Compound & Space group & System & Functional & Result \\
\hline
rutile O$_2$V & P4$_2$/mnm & (1 0 0)-oriented surface, 4.6 Å thin film & DFT (PBEsol) & electronic DOS in a window of about ±0.2 eV centered on the Fermi energy 0.417 states/eV per atom; spin polarization P close to the Fermi level 98.57 %; maximum atom-resolved spin moment 1.006 μ_B \\
Nb & - & (110)-cut slab, film thickness ~12 Å & DFT (PBE) & electronic DOS in a window of about ±0.2 eV centered on the Fermi energy 1.429 states/eV per atom \\
SiWZr & Ima2 & (0 1 0)-oriented surface, 12.5 Å thin film & WC & electronic DOS in a window of about ±0.2 eV centered on the Fermi energy 0.788 states/eV per atom \\
Au & - & (1 1 1)-oriented surface, 11.8 Å thin film & PBE+D4 & electronic DOS in a window of about ±0.2 eV centered on the Fermi energy 0.305 states/eV per atom \\